First-principles data

Task: estimate the PBE with independent particles and HSE06's gap, at 589 nm result for Cs₃Ag₃Sb₂ (R-3m) (gap: HSE06, wavelength: 589, thickness: 500).
Answer: refractive index at a wavelength of 589 nm 3.45 and refractive-index anisotropy at 589 nm 0.169